ScAl7N8 [Cm], interstitial B, an ordered alloy by DD-RSH-CAM => distance from the B atom to its nearest neighbour, N (charge -3) 1.58 Å
ordered Ga0.125Al0.875N [Cm], B_i, ordered alloy by DD-RSH-CAM => distance from the B atom to its nearest neighbour, N (charge +3) 1.47 Å, distance from the B atom to its nearest neighbour, N (charge +2) 1.57 Å, distance from the B atom to its nearest neighbour, N (charge +1) 1.66 Å, distance from the B atom to its nearest neighbour, N (charge 0) 1.33 Å, distance from the B atom to its nearest neighbour, N (charge -1) 1.39 Å, distance from the B atom to its nearest neighbour, N (charge -2) 1.45 Å